formula; space group; system; functional; remark; result
transition state for the insertion reaction AlF3 + GeH2 → Al(GeH2F)F2 in the gas phase; -; S = 0 pathway, step 2 of 2; ωB97X-D3(BJ); -; "d(Al–F) for the bond broken by the reaction 2.53 Å; Al-F MBO (bond broken on reaction) 0.15; r_Al–Ge (bond formed during the reaction) 2.39 Å; Mayer bond order of the Al–Ge bond formed in the reaction 0.93; r_Ge–F (bond formed during the reaction) 1.82 Å; Mayer bond order of the Ge–F bond formed in the reaction 0.73"
silicon; -; substitutional Zn complexed with a Cr interstitial defect, charge -1, spin 5/2, about C3v symmetry, nucleus: Si with 4 Si at 2.36 Å, 4.59 Å from the atom with the most spin, mean of 3 alike; HSE06; -; "net spin within the atom's Voronoi cell 0.009 electrons; s contribution to the site's PAW-sphere spin magnetisation 0.002 electrons; p-projected spin magnetization within the atom's PAW sphere 0.001 electrons; d contribution to the site's PAW-sphere spin magnetisation 0.001 electrons"
non-crystalline HfO2 layer over a non-crystalline InGaZnO4 underlayer; -; "O vacancy with added 2 H (charge +4; 5.5 Å into the amorphous InGaZnO4 from the interface; nearest its centre are H at 1.5 Å, O at 1.9 Å and Ga at 1.9 Å) in a stack"; PBEsol on HSE06 geometries; "atoms' shifts narrowly missed their lab check; one small model of the interface; includes a wider rearrangement of the stack; atoms move off their sites; the passivant doesn't stay bonded at the defect"; "initial-state contribution to the defect-induced O 1s binding-energy shift of an atom 1.9 Å from the defect's center 1.05 eV; initial-state contribution to the defect-induced Ga 2p binding-energy shift of an atom 1.9 Å from the defect's center 0.48 eV; initial-state ΔBE(O 1s) due to the defect (single atom, lower ΔBE of 2 site types 2.3 Å from defect center) 0.31 eV; initial-state O 1s core-level shift (CLS) in binding energy due to the defect for a single atom at 2.3 Å from its centre (higher in value of 2 inequivalent sites there) 1.05 eV; initial-state contribution to the defect-induced O 1s binding-energy shift of an atom 2.4 Å from the defect's center 0.96 eV; initial-state contribution to the defect-induced Ga 2p binding-energy shift of an atom 2.4 Å from the defect's center 0.79 eV"
beta-silicon carbide; -; substitutional Ag impurity at the Si site, 3C polytype, charge 0, spin 3/2, about Td symmetry, nucleus: Si with 4 C at 1.85 to 1.89 Å, 3.12 Å from the atom with the most spin, mean of 12 alike; r2SCAN on HSE06 geometries; the isotropic part lacks core polarization; "isotropic HFCC of ²⁹Si 5.55 MHz; ²⁹Si anisotropic hyperfine parameter b (with A∥ = a + 2b) -0.22 MHz"
gaseous W(CH3O)3Br2; -; -; ωB97M-V//ωB97X-D3(BJ); -; multiplicity of the electronic ground state 2
amorphous tin zinc oxide (Sn:Zn = 2:1 in atomic ratio) with interstitial hydrogen; -; -; DD-PBE0; "a learned potential made the glass; not checked against measurements; some of its traps are shallow in r2SCAN, and may ionise in a larger cell"; SD over sites of E(OH beside 2 trapped e⁻) − E(hydride) at q = -1 0.60 eV
the reaction Rh(acac)(cod)* → Rh(cyclo[CCH2CH2CHCHCH2CH2CH])(acac)* + H* on Rh(211) precovered with 7.9 NH per nm²; -; 1.78 nm² cell, acac: acetylacetonate, cod: 1,5-cyclooctadiene; harmonic transition-state theory on RPBE//rev-vdW-DF2; "the surface itself rearranges; the layer rearranges into a higher form than its reference, and a lower one may exist; any barrier to entering the layer is left out; may be too fast, as any rise to the separated fragments isn't counted"; log10 of the reactive sticking coefficient at 300 °C, neglecting site blocking by the layer -27.1
cubic Y2O3; Ia-3; Zn on Y's site, charge +2, spin 3/2, on the Y site with 6 O at a mean 2.28 Å, about C3 symmetry, nucleus: O with 4 Y at 2.26 to 2.31 Å, 2.82 Å from the atom with the most spin, mean of 3 alike; r2SCAN on HSE06 geometries; "a lower, rearranged state exists; the ground state is unsure"; "¹⁷O nuclear quadrupole coupling e²Qq/h -0.83 MHz; net spin within the atom's Voronoi cell 0.042 electrons"
otherwise clean Si(001)-2×1; -; "reaction GeH3* → GeH2* + H* (decomposition of an adsorbed fragment; the group's H moves to a surface Si atom that is three or more bonds from its site) at the two atoms of one dimer (Si-GeH3 and Ge-H), 2.36 nm² cell"; r2SCAN+rVV10; "this method missed its lab check on barriers; a bare dimer is flat rather than buckled in some state; a lower path may exist; a spin crossing wasn't calculated; a structure isn't fully relaxed; may be too high, as neighbouring dimers tilt alike at a saddle"; "barrier height 0.73 eV; ΔE‡_rev 0.41 eV"
boron nitride; F-43m, #216; substitutional C impurity at the B site complexed with a vacant B site, charge +1, spin 3/2, about Cs symmetry, nucleus: B with 4 N at 1.52 to 1.59 Å, 4.08 Å from the atom with the most spin, mean of 2 alike; r2SCAN on HSE06 geometries; in a test radical the isotropic part was over 25% off the all-electron value; "a_iso(¹¹B) -7.57 MHz; dipolar hyperfine coupling T of ¹¹B (A∥ = a_iso + 2T) 1.01 MHz"
freestanding Hf0.5Zr0.5O2 membrane with (101) faces and 6 cation layers, derived from the tetragonal P42/nmc polymorph; -; indexed on a 3.6 × 3.6 × 5.2 Å cell, Hf and Zr in alternate planes, bare, doped with 1 Ce for Hf per 45 Å² cell, dopants in the outermost cation layer; one-shot HSE06 on r2SCAN+rVV10 orbitals and geometries; not checked against measurements; E_sol(Ce) per Ce, fluorite CeO2 absorbed, monoclinic HfO2 expelled -0.796 eV per Ce
wurtzite beryllium oxide; P6_3mc, #186; substitutional B impurity at the Be site complexed with a substitutional B impurity at the Be site, charge 0, C1 symmetry, local vibrational mode: the 2nd highest of 2, shared by the defect's B and B; RPBE at r2SCAN's lattice; "its lab check passed, but had no case like this; may lie within the host's longitudinal optical band"; harmonic frequency 1082 cm^-1